Calculated properties

Crystal & Space group & System & Functional & WF [eV] \\
\hline
orthorhombic Nd$_{2}$Rh$_{4}$Sn$_{3}$ & Cmce, No. 64 & (021) face & r2SCAN & 3.50 \\
orthorhombic CaNiSn$_{3}$ & Cmmm, No. 65 & (110) face, nonmagnetic calculation & r2SCAN & 4.26 \\
Co5Si2B & I4/mcm & (001) surface & r2SCAN & 4.39 \\
orthorhombic ThCo$_{2}$Ni$_{3}$ & Cmmm, No. 65 & (131) face & r2SCAN & 3.93 \\
tetragonal Sc$_{4}$CoPt & I422, No. 97 & (100) face & r2SCAN & 2.58 \\
hexagonal HoNiCu$_{4}$ & P$\bar{6}$m2, No. 187 & (11$\bar{2}$1) face, nonmagnetic calculation & r2SCAN & 4.04 \\
hexagonal Mg$_{2}$PtSi & P6$_{3}$/mmc, No. 194 & (0001) face & r2SCAN & 2.08 \\
orthorhombic Au$_{5}$CdAl$_{2}$ & Immm, No. 71 & (103) face & r2SCAN & 4.43 \\
A15 Mo$_{3}$Ir & - & (111) face & r2SCAN & 4.27 \\
cubic ZrNi$_{4}$Zn & F$\bar{4}$3m, No. 216 & (110) face, nonmagnetic calculation & r2SCAN & 4.24 \\
tetragonal HoRh$_{2}$P$_{2}$ & P4/nmm, No. 129 & (101) face & r2SCAN & 3.31 \\
Zr2Pd3P3 & Pnma & (100) surface & r2SCAN & 4.32 \\